First-principles data

Formula & Space group & System & Theory & Remark & Excess energy with respect to bulk at 0 K [eV per atom] & Effective surface energy γ_eff at 0 K (excess energy per nominal area) [J m⁻²] \\
\hline
AlCu₃ & Pmmn, No. 59 & isolated [100] wire in vacuum, 0.94 nm in diameter,, a shorter than b, 24 atoms per repeat, as Al₆Cu₁₈ & PBEsol on rescaled r2SCAN geometries & not checked against measurements & 0.571 & 1.79 \\